With rev-vdW-DF2, we obtain for the reaction Ir(EtCp)(cod)* → Ir(EtCp)* + cod* on Ir(211) precovered with 7.7 O per nm² (1.82 nm² cell, cod: 1,5-cyclooctadiene) a breaking Ir-C bond distance at the TS of 2.81 Å, an imaginary frequency of the transition state (magnitude, rigid slab) of 55 1/cm, a Bader charge on the adsorbate in the transition state (net) of 1.44 e and a ΔZPE‡ (forward) of -0.04 eV.